DFT results

Formula, Symmetry, Method, Imaginary part of the dielectric constant due to interband transitions at 0.5 eV, Imaginary part of the dielectric constant due to interband transitions at 0.75 eV, Imaginary part of the dielectric constant due to interband transitions at 1 eV, Imaginary part of the dielectric constant due to interband transitions at 1.25 eV, Imaginary part of the dielectric constant due to interband transitions at 1.5 eV, Imaginary part of the dielectric constant due to interband transitions at 2 eV
Ca3Cu3Si, C2/m, r2SCAN, 58, 40, 34, 22, 19, 9.8
Y2HfIr4Ga3, P-4m2, r2SCAN, 59, 39, 25, 22, 23, 17